Computed values

a mean-field microkinetic model on optB88-vdW//rev-vdW-DF2 (worse than guessing on published processes) gives thermal-mode ALD Mo on Mo(110) (precursor: MoI4, co-reactant: N2H4) (doses: 10 Pa for 2 s then 100 Pa for 10 s, with 5 s purges) (remark: this model missed its lab check; saturation is unsure, as dense layers rebuild the surface; no growth of Mo, with solid MoN favoured; that may be false, as this functional puts deposition too far uphill; not yet steady) a net Mo loading per cycle at T = 100 °C of 0.00 atoms/nm².